{"formula": "3C-SiC", "sg": "F-43m, no. 216", "case": "Te at the C position, q = +1, 1 unpaired spin, defect density 1e20 cm⁻³, without phonon-carrier scattering", "xc": "HSE06 (partly with r²SCAN force constants) + T-matrix and Boltzmann transport", "remark": "the same calculation in r2SCAN missed its lab check on dopants that give free carriers; the defect's scattering is probably a little low; leaves out scattering by the defect's spin or reorientation", "average inverse relaxation time for phonon-defect scattering at 2 THz (force-constant change ΔK only) [ns⁻¹]": 0.082, "average inverse relaxation time for phonon-defect scattering at 3 THz (force-constant change ΔK only) [ns⁻¹]": 0.49, "average inverse relaxation time for phonon-defect scattering at 4 THz (force-constant change ΔK only) [ns⁻¹]": 2.0, "average inverse relaxation time for phonon-defect scattering at 6 THz (force-constant change ΔK only) [ns⁻¹]": 24, "average inverse relaxation time for phonon-defect scattering at 8 THz (force-constant change ΔK only) [ns⁻¹]": 180, "average inverse relaxation time for phonon-defect scattering at 12 THz (force-constant change ΔK only) [ns⁻¹]": 94}